We ran mBEEF on monoclinic ordered Hf₀.₇₅Zr₀.₂₅Se₁.₅Te₀.₅ (P2/m) and found that its DOS near EF (about ±0.4 eV) is 0.150 states/eV per atom. When tetragonal V₂Al (I4/mmm) is calculated with PBEsol (remark: without LO-TO splitting), the ω_max(Γ) is 354 cm^-1. When Nb4WCN4 (P-6m2) is calculated with PET-OMat-S (machine-learned potential), the volume per atom is 11.1 Å³/atom. When Cs3Rb2LiSb2 (R-3m) is calculated with evGW@r²SCAN, the calculated min. direct gap is 2.386 eV. We ran MVS on SnPt3O8 (C2/m) and found that its CBM effective mass is 1.02 m_0. We ran LDA+SOC on CsCl-type YZn (at 2 gigapascals) and found that its DOS near EF (about ±0.2 eV) is 1.186 states/eV per atom and its mean magnitude of the group velocity on the Fermi surface is 2.721 10⁵ m/s. When Be2CuAlTe4 (I-42m) (at 3 GPa) is calculated with r²SCAN, the volume per atom is 23.9 Å³/atom. We ran PBEsol on ScTe (P63/mmc) (+1.6% biaxial strain in the (0001) plane, other dimensions held) and found that its min. optical phonon freq. at Γ (imag. as negative) is 73.49 cm^-1. We ran PBEsol on cubic LuPd₄In (F4̄3m) (remark: without LO-TO splitting) and found that its ω_max(Γ) is 306 cm^-1. When orthorhombic ScInGaAl (Pmmm) is calculated with HSE06, the DOS near EF (about ±0.2 eV) is 0.379 states/eV per atom. We ran PBEsol on monoclinic Ba₂TcH₇ (Cm) (+6.75% shear deformation between [001] and [010]) (remark: doubtful: the cell may not be fully relaxed) and found that its shortest H–X distance (X in the first shell) is 1.664 Å and its longest H–neighbour distance in the first coordination sphere is 1.962 Å. We ran WC on orthorhombic SnPtO₄ (Fdd2) and found that its CBM effective mass is 0.92 m_0.